DFT results

With PET-OMat-S (machine-learned potential), we obtain for the (101) surface of Zr4CoGa (P4/mcc) (6.2 Å film) a γ_surf of 1.5 J m-2.
With r²SCAN, we obtain for the neutral point defect Ti(Cu) (9-fold site) in Ti3Cu4Si2 (No. 189) (27-atom supercell) a mean radial shift ⟨Δr⟩ of the defect's first neighbours (negative if inward) of 0.063 angstrom and a max. displacement of host atoms of 0.107 angstrom.
With PET-OMat-S (machine-learned potential), we obtain for RhNiGe (F-43m) a volume of 15 Å^3/atom.
Calculations on the (11-20) surface of In2TeSe (R-3m) (8.5 Å film) with HSE yield a calculated VBM–CBM gap of 0.0 eV.
Calculations on the (010) surface of BeZnTe2 (Pna21) (12.4 Å film) with HSE12 yield an EA of 2.8 eV.
With PBEsol+D3(BJ), we obtain for the neutral point defect Vac(As) in B3P2As (No. 156) (relative to the pure elements, supercell of 24 atoms) (remark: doubtful: it includes the strain energy of another functional's geometry) a ΔEf of 5.2 eV.
With MVS, we obtain for ScMoB2 (Amm2) a density of states N(E) averaged over approximately EF ± 0.2 eV of 0.339 states/eV per atom and a mean carrier speed at the Fermi energy of 4.801 10⁵ m/s.
With GGA-PBEsol, we obtain for the (101) surface of Sr3Co2O4Cl2 (I4/mmm) (11.4 Å film) (remark: doubtful) a density of states N(E) averaged over approximately EF ± 0.2 eV of 0.540 states/eV per atom.
With GGA-PBEsol, we obtain for ordered In0.5GaAl0.5Se3 (No. 15) a volume of 24 Å^3/atom.
With r2SCAN+D3(BJ)-ATM, we obtain for a nanosheet of BiIn2Sb3Te9 (No. 8) (1-layer) (remark: doubtful: it includes the strain energy of another functional's geometry) a heat of formation of -0.2 eV atom⁻¹.
With WC+SOC, we obtain for a (001) film of YScSb2 (about 8 Å thick ({110} on the underlying cubic axes), with Bi for the outermost Sb) a density of states N(E) averaged over approximately EF ± 0.2 eV of 0.431 states/eV per atom.
Calculations on Ti3Zn3N (Fd-3m) with SevenNet-l3i5 (machine-learned potential) yield a heat of formation of -0.8 eV atom⁻¹.
Calculations on a sheet of Hf3Zr2S5Se5 (Cm) (2 layers) with sX-LDA (remark: doubtful) yield an ionization potential (IP) of 6.4 eV.
Calculations on a (100) slab of CaIrSn (No. 129) (11.0 Å thick) with LDA yield a density of states N(E) averaged over approximately EF ± 0.2 eV of 0.559 states/eV per atom.
Calculations on Ga5N3SeS2 (No. 25) with HSE (remark: doubtful: it includes the strain energy of another functional's geometry) yield a mixing enthalpy with respect to Pmm2 Ga5N3Se3 and Pmm2 Ga5N3S3 of -9.823 meV/atom.
Calculations on a (10-10) film of Na3Ba3As2Bi (about 7 Å thick (on the ordered crystal's own axes), with Sr for the outermost Ba) with GGA-PBEsol (remark: doubtful: the gap is so narrow that the bands may be crossed or inverted) yield a calculated VBM–CBM gap of 0.1 eV.
With HSE, we obtain for Ti3Zn2Ga (No. 65) (remark: doubtful: it includes the strain energy of another functional's geometry) a heat of formation of -0.3 eV atom⁻¹.
With HISS, we obtain for Zr6RhSn (Pm-3) a density of states N(E) averaged over approximately EF ± 0.4 eV of 0.788 states/eV per atom.
Calculations on SrCa5Se6 (P-62m) with GGA-PBEsol yield a volume of 26 Å^3/atom.
With BEEF-vdW, we obtain for a neutral Ru-on-Ti antisite (site 2 of 4) in Ti3Ru2 (P4/mmm) (40-atom cell) a density of states N(E) averaged over approximately EF ± 0.4 eV of 0.607 states/eV per atom.
Calculations on the neutral point defect Ru(i) in La2RuSi (No. 160) (relative to the pure elements, supercell of 28 atoms) with HSE (remark: doubtful: it includes the strain energy of another functional's geometry) yield a ΔEf of 0.1 eV.
Calculations on the (10-10) surface of ScTiNi (P-62m) (3.6 Å film) with PBEsol+SOC yield a work function of 3.0 eV.
Calculations on a (111) slab of Ca8Rh (No. 225) (12.7 Å thick) with MGGAC yield a work function of 2.9 eV.
With HISS, we obtain for a neutral Cl vacancy in a sheet of CoCl3 (32-atom cell) a calculated largest energy gap near the Fermi level of 1.945 eV, a calculated highest occupied to lowest unoccupied eigenvalue gap of 1.171 eV, a M_tot per cell of 3 μ_B and a largest on-site spin moment of 2.199 μ_B.
Calculations on a (101) slab of V5WRu4 (No. 123) (11.7 Å thick) with LDA yield a density of states N(E) averaged over approximately EF ± 0.2 eV of 1.092 states/eV per atom.
With HSE, we obtain for Nb9Pd25Ge2 (Immm) (middle pair) a density of states N(E) averaged over approximately EF ± 0.4 eV of 0.378 states/eV per atom.
Calculations on the (100) surface of AgAlO2 (Pna21) (13.4 Å film) with r²SCAN yield an EA of 4.6 eV.
Calculations on a nanosheet of TiSnS3Se (No. 8) (1-layer) with HSE06+D3(BJ) (remark: doubtful) yield an ionization potential (IP) of 6.7 eV.
With HISS, we obtain for the point defect Zr(Ta) (site 2 of 4) in Ta4WTiC6 (No. 156) (1 out of 16) a density of states N(E) averaged over approximately EF ± 0.4 eV of 0.233 states/eV per atom.
Calculations on a (110) slab of inverse Heusler Fe2CoGe (6.0 Å thick) with r2SCAN+rVV10 yield a total magnetic moment per atom of 1.7 μB/atom.
With MS0, we obtain for a (0001) slab of Au3Ag (No. 194) (9.6 Å thick) a γ_surf of 0.8 J m-2.
With r²SCAN, we obtain for the neutral point defect H(i) in RbYIn2Cl6 (No. 146) (30-atom supercell) a M_tot per cell of 1 μ_B and a largest on-site spin moment of 0.263 μ_B.